rev-vdW-DF2 predicts that NbSiSe (P4/nmm) has an elastic stiffness coefficient c$_{33}$ of 49.99 GPa, an elastic stiffness coefficient c$_{44}$ of 17.05 GPa and a Poisson's ratio (Voigt–Reuss–Hill average) of 0.234.
DFT (r2SCAN) predicts that Ti$_{5}$Cu$_{3}$ intermetallic (P4/mmm) has an elastic stiffness coefficient c$_{33}$ of 162.6 GPa, an elastic stiffness coefficient c$_{44}$ of 82.40 GPa, a Poisson's ratio (Voigt–Reuss–Hill average) of 0.335, a polycrystalline longitudinal sound velocity of 5.815 km/s, an aggregate shear-wave velocity V$_{S}$ of 2.898 km/s and a θ$_{D}$ from elastic constants of 392.9 K.